First-principles data

LaZnSi (P63/mmc), neutral La vacancy (site 2 of 2), 36-atom cell | r²SCAN+SOC | near-Fermi-level density of states (DOS, window half-width ≈ 0.4 eV): 0.519 states/eV per atom
tetragonal zirconium tungsten silicide Zr₂WSi₂ (P4/mbm), (100) surface plane, 13.3 Å film | DFT (r2SCAN) | near-Fermi-level density of states (DOS, window half-width ≈ 0.2 eV): 0.645 states/eV per atom